First-principles data

(110)-oriented Zn₅Cu₄ surface (I4/mmm, tetragonal), t_film = 11.2 Å
functional: AM05
E_vac − EF: 3.91 eV

RhPt4 (I4/m)
functional: MACE-MPA-0 (machine-learned potential)
formation energy: -0.01 eV/atom

Hg₂V₆N (P4/mmm, tetragonal)
functional: PBEsol
average DOS within approximately ±0.4 eV of the Fermi level: 0.967 states/eV per atom

Sn₅Ge₅Si₂ (Pm, monoclinic)
functional: LDA
average DOS within approximately ±0.4 eV of the Fermi level: 0.081 states/eV per atom

Fr2MgF4 (I4/mmm), (100) surface, 10.5 Å film
functional: HISS
remark: doubtful: it includes the strain energy of another functional's geometry
specific surface energy: 0.31 J/m^2

Cu₅Ru (C2/m, monoclinic), neutral vacancy on the Cu sublattice (next to 12 Cu), 30-atom simulation cell
functional: PBEsol
average DOS within approximately ±0.4 eV of the Fermi level: 0.551 states/eV per atom

(11-20)-oriented InCaCsBr₆ surface (P312, trigonal), t_film = 10.8 Å
functional: PBEsol
specific surface energy: 0.15 J/m^2

InNi₃ (P6₃/mmc, hexagonal)
functional: r2SCAN
average DOS within approximately ±0.4 eV of the Fermi level: 0.827 states/eV per atom
spin polarisation of the electronic states near the Fermi level: -45.46 %
maximum local spin moment: 0.325 μ_B

IrCaSr₃O₆ (R-3c, rhombohedral), S on the O site, 1 of 24 replaced
functional: r2SCAN
substitutional energy: 2.40 eV

SnPb₃S₄ (Amm2, orthorhombic), Br on the S site (next to 3 Pb and 2 Sn), 1 of 12 replaced
functional: LDA
remark: doubtful: it includes the strain energy of another functional's geometry
substitutional energy: -0.14 eV

Ga₆In₂P₇As (Cm, monoclinic), neutral P on the Ga site (site 4 of 4), 32-atom simulation cell
functional: PBEsol
average outward relaxation of the first-neighbor shell around the defect: -0.008 angstrom
maximum host-atom displacement: 0.119 angstrom

Pb₂Ru (P4₂/mnm, tetragonal)
functional: optB88-vdW
average DOS within approximately ±0.4 eV of the Fermi level: 0.571 states/eV per atom